r²SCAN shifted to the HSE06 gap run on MgCd2S3 (Imm2) finished: refractive index at long wavelengths = 2.17, electronic permittivity = 4.72, refractive index at 589 nm = 2.28, birefringence at long wavelengths = 0.003, birefringence at 589 nm = 0.003, Abbe number = 12
r²SCAN shifted to the HSE06 gap run on LuAcS3 (Cmcm) finished: refractive index at long wavelengths = 2.45, electronic permittivity = 6.02, refractive index at 589 nm = 2.59, birefringence at long wavelengths = 0.046, birefringence at 589 nm = 0.063, onset of direct absorption at 1 per μm = 2.83 eV
r²SCAN+rVV10 shifted to the HSE06 gap run on K6NbAs3O (P2_13) finished: refractive index at long wavelengths = 2.38, electronic permittivity = 5.66, refractive index at 589 nm = 3.34, onset of direct absorption at 1 per μm = 1.98 eV, computed onset above band gap = 0.23 eV, onset of direct absorption at 10 per μm = 2.08 eV
r²SCAN+U shifted to the HSE06 gap run on Ni3OF5 (Amm2) finished: refractive index at long wavelengths = 1.69, electronic permittivity = 2.85, refractive index at 589 nm = 1.75, birefringence at long wavelengths = 0.168, birefringence at 589 nm = 0.231, onset of direct absorption at 1 per μm = 2.89 eV
r²SCAN+rVV10 shifted to the HSE06 gap run on Sn2TeS3 (C2/m) finished: refractive index at long wavelengths = 3.00, electronic permittivity = 9.01, refractive index at 589 nm = 3.41, birefringence at long wavelengths = 0.070, birefringence at 589 nm = 0.227, onset of direct absorption at 1 per μm = 1.32 eV
r²SCAN+rVV10 shifted to the HSE06 gap run on C6H7ClO3 (Pnma) finished: refractive index at long wavelengths = 1.74, electronic permittivity = 3.02, refractive index at 589 nm = 1.79, birefringence at long wavelengths = 0.371, birefringence at 589 nm = 0.431, Abbe number = 20
r²SCAN shifted to the HSE06 gap run on RbV2O4(IO3)3 (Ima2) finished: refractive index at long wavelengths = 2.16, electronic permittivity = 4.69, refractive index at 589 nm = 2.30, birefringence at long wavelengths = 0.287, birefringence at 589 nm = 0.412, onset of direct absorption at 1 per μm = 2.78 eV
r²SCAN+rVV10 shifted to the HSE06 gap run on CH6N2O3 (Pbcn) finished: refractive index at long wavelengths = 1.55, electronic permittivity = 2.39, refractive index at 589 nm = 1.56, birefringence at long wavelengths = 0.060, birefringence at 589 nm = 0.061, Abbe number = 66